First-principles data

- (11-20)-oriented Ni2AuIn2 surface (space group P3m1, #156), 6.4 Å thick: PBE work function 4.25 eV
- fluorite-type CoSi2 (space group Fm-3m), (111) surface, 15.3 Å film: PBEsol work function 5.13 eV [experiment: CoSi2 (Fm-3m): work function = 4.4 eV]
- cobalt ditelluride (space group P-3m1, #164), two-dimensional structure, layer count 3: LDA work function 5.09 eV
- (110)-oriented Ti5Te2Se2 surface (space group C2/m, #12), 6.7 Å thick: PBEsol work function 3.66 eV
- WMoTe4 (space group Pm), sheet, 2 layers: LDA work function 4.68 eV
- AgCo3 (space group Pm-3m), (111) surface, 8.5 Å film: PBE work function 4.84 eV
- Fe2AsI (space group P4mm, #99), two-dimensional structure, layer count 2: rev-vdW-DF2 (remark: doubtful) work function 5.35 eV
- (11-20)-oriented Ir2GaPb surface (space group P-6m2, #187), 5.9 Å thick: PBE work function 4.81 eV
- (001)-oriented Mo2CoS4 surface (space group C2/m, #12), 10.8 Å thick: r²SCAN work function 5.25 eV
- WMoIn2As2 (space group C2/m), (010) surface, 8.3 Å film: PBEsol work function 4.21 eV
- (110)-oriented AgPAsI surface (space group Pmm2, #25), 11.0 Å thick: PBEsol (remark: doubtful: the cells may differ in a second way, such as a distortion that only some of them made, so their differences needn't come from the stated change) work function 4.82 eV
- HfTaS2Te2 (space group P2/m, #10), two-dimensional structure, layer count 2: PBE+D3(BJ) work function 4.65 eV
- Bi, (0001) film, about 8 Å thick, with In for the outermost Bi: PBEsol work function 3.91 eV
- (10-10)-oriented chromium gallium carbide MAX phase surface, 12.3 Å thick: r²SCAN (remark: doubtful) work function 4.22 eV
- 4H-Au (space group P63/mmc), (0001) surface, 4.8 Å film: SCAN work function 5.62 eV [experiment: Au (Fm-3m): work function = 5.2 eV (polycrystal)]
- Ti2VN3 (space group I4/mmm), (001) surface, 12.5 Å film: vdW-DF work function 3.12 eV